Calculated properties

1. rock-salt zirconium monocarbide in #225, Mo replacing Zr (MoZr), 1 in 16: r2SCAN lattice constant a 4.685 Å, mean distance from the doped site to its 6 nearest neighbours 2.272 Å, change in volume per atom -1.672 %
2. La$_{2}$YNi intermetallic in #99, Fe replacing Ni (FeNi), 1 in 8: r2SCAN density of states within about 0.4 eV of the Fermi level 1.177 states/eV per atom